CCSD(T)//PBE0-D3(BJ) gives the gas-phase reaction BCl2(NMe2) → BCl(NMe2) + Cl (remark: not checked against measurements) a reaction enthalpy for bond cleavage at 298 K of 495.3 kJ/mol.